DFT results

We ran r²SCAN on Pd₆CuGa₂ (space group P4₂/mnm) and found that its ε_2^inter(3 eV) is 9.2 and its ε_2^inter(5 eV) is 6.0. When Ag3Au4Sn2 (space group P-1) is calculated with r²SCAN, the mean interband ε″ (800–2500 nm) is 57. We ran r²SCAN on Cr₂AlC (space group R3̄m) and found that its mean Cr Bader volume is 11.0 Å3, its mean Al Bader volume is 15.5 Å3 and its mean C Bader volume is 9.9 Å3. When BaPt₅Si₂ (space group Immm) is calculated with r²SCAN, the Drude plasma frequency is 3.91 eV, the RMS Fermi velocity is 5.32 ×10⁵ m/s, the figure of merit ρ_0λ is 18.6 ×10⁻¹⁶ Ω m², the smallest principal plasma frequency is 2.86 eV, the ħω_p (max) is 4.89 eV and the ρ_0λ along the best axis is 12.6 ×10⁻¹⁶ Ω m². We ran r²SCAN on Hf₄AlGeC₂ (space group P6̄m2) and found that its unsigned quadrupole coupling constant (QCC) of Ge is 98.9 MHz, its highest-frequency Ge NQR line is 16.5 MHz, its electric field gradient V_zz at C is 0.23 ×10²¹ V/m² and its EFG asymmetry (C) is 0.00. We ran r²SCAN+rVV10 on BiInS₂ (space group C2/c) and found that its N_6s(E_F) of Bi in states/(eV·Bi atom) is 0.023, its N_6p(E_F) of Bi in states/(eV·Bi atom) is 0.44, its N_5s(E_F) of In in states/(eV·In atom) is 0.010, its N_5p(E_F) of In in states/(eV·In atom) is 0.008 and its N_3p(E_F) of S in states/(eV·S atom) is 0.028. When Sc4WRu5 (space group P4/mmm) is calculated with r²SCAN, the ε_2^inter(3 eV) is 18 and the ε_2^inter(5 eV) is 14. We ran r²SCAN on Ni₇Rh₂Cu (space group P1̄) and found that its Drude plasma frequency is 4.48 eV, its RMS Fermi velocity is 3.18 ×10⁵ m/s, its figure of merit ρ_0λ is 10.5 ×10⁻¹⁶ Ω m², its smallest principal plasma frequency is 3.85 eV, its ħω_p (max) is 5.18 eV and its ρ_0λ along the best axis is 8.60 ×10⁻¹⁶ Ω m².